| Crystal | Symmetry | System | Method | Remark | Result |
|---|---|---|---|---|---|
| YScAl2Ga2N6 | Pmm2, orthorhombic | - | PET-OMAD-S (machine-learned potential) | - | volume per atom 10.3 Å^3/atom |
| Na3BN2 | P21/c, monoclinic | mercury dopant on a boron site (Hg(B)), substituted fraction x = 1/4 | MS2 | doubtful: it includes the strain energy of another functional's geometry | substitution energy E_sub 5.53 eV |
| As2Se2S | - | two-dimensional structure | DFT-r2SCAN | - | E_vac − E_VBM 5.85 eV |
| (11-20) Ga2AsSb surface | P3m1, trigonal | 4.2 Å thick film | DFT-PBE | - | surface formation energy 0.33 J/m2 |
| Mg2SiGeN4 | Pc, monoclinic | - | PET-OMat-S (machine-learned potential) | - | E_f -0.93 eV per atom |
| face-centered cubic Pd | - | - | revTPSS | doubtful | N(E) within ~0.4 eV of E_F 1.595 states/eV per atom |
| (010) HfTiSi2 surface | Pmc21, orthorhombic | 15.4 Å thick film | optB88-vdW | doubtful: it includes the strain energy of another functional's geometry | surface formation energy 2.48 J/m2 |
| Ba3Sr | Fm-3m | neutral Sr-on-Ba antisite (next to 8 Ba), 32-atom cell, Ba-rich | DFT-PBE | doubtful: it includes the strain energy of another functional's geometry | E_f -0.04 eV |